r²SCAN predicts that hexagonal AuBeSc (P6_3/mmc, #194) (ISPIN = 1) has a shear modulus of 49 GPa and an E of 128 GPa.
r²SCAN predicts that tetragonal F6Na2Tc (P4_2/mnm, #136) has a shear modulus of 16 GPa and an E of 43 GPa.
r2SCAN+U gives MgMnO4Si olivine a shear modulus of 63 GPa and an E of 162 GPa.
GGA-PBE predicts that tetragonal Co2GdSi2 (I4/mmm, #139) has a shear modulus of 93 GPa and an E of 228 GPa.